Calculated properties

Crystal & Symmetry & System & Method & Result \\
\hline
Ir4SeO7 & R-3 & close pair & HSE06 & electronic DOS in a window of about ±0.4 eV centered on the Fermi energy 0.473 states/eV per atom \\
Ga4PtRu3 & R-3m & substitutional silicon on the gallium site (14-fold site), substitution level 1/16 & GGA-PBEsol & electronic DOS in a window of about ±0.4 eV centered on the Fermi energy 0.361 states/eV per atom \\
ordered Mg0.5Zn0.5Rh2Ga & P4/mmm & substitutional mercury on the zinc site, substitution level 1/4 & GGA-PBEsol & electronic DOS in a window of about ±0.4 eV centered on the Fermi energy 0.327 states/eV per atom \\
AgPdCa & Imma & - & AM05 & electronic DOS in a window of about ±0.4 eV centered on the Fermi energy 0.353 states/eV per atom \\
CuIr2Mg3 & C2/m & - & r²SCAN & electronic DOS in a window of about ±0.4 eV centered on the Fermi energy 0.268 states/eV per atom \\
SrYPt2Ga2 & C2/m & neutral Pt vacancy, 24-atom cell & HSE12s & electronic DOS in a window of about ±0.4 eV centered on the Fermi energy 0.531 states/eV per atom \\
ThSi2-type YSi2 & - & substitutional rhenium on the silicon site, substitution level 1/20 & LDA & electronic DOS in a window of about ±0.4 eV centered on the Fermi energy 0.463 states/eV per atom \\
Ru3CuAl4 & Pmmm & Ga substituting for Al (next to 6 Al and 8 Ru), 1 in 16 & GGA-PBEsol & electronic DOS in a window of about ±0.4 eV centered on the Fermi energy 0.337 states/eV per atom \\
NbC & P63/mmc & neutral carbon monovacancy (site 1 of 2), supercell of 48 atoms & GGA-PBEsol & electronic DOS in a window of about ±0.4 eV centered on the Fermi energy 0.400 states/eV per atom \\
CuRh2Sr3 & R-3c & - & r²SCAN & electronic DOS in a window of about ±0.4 eV centered on the Fermi energy 0.582 states/eV per atom \\
Nb6PdGa & Pm-3 & In substituting for Ga, 1 in 4 & HSE12s & electronic DOS in a window of about ±0.4 eV centered on the Fermi energy 0.998 states/eV per atom \\
antiperovskite ZnFe3C & - & substitutional gold on the zinc site, substitution level 1/8 & GGA-PBEsol & electronic DOS in a window of about ±0.4 eV centered on the Fermi energy 0.845 states/eV per atom; electron spin polarization in an energy window around E_F -47.86 %; largest local magnetic moment (spin contribution) 1.478 Bohr magnetons \\